compound; space group; system; method; result
rhombohedral LiYTe2; R-3m; -; LDA (VWN); conduction-band effective mass 0.40 m_0
orthorhombic InAlB2P4; Pmm2; P = 2.5 GPa; DFT (r2SCAN); softest optical mode frequency at q = 0 (negative if unstable) 90.43 cm-1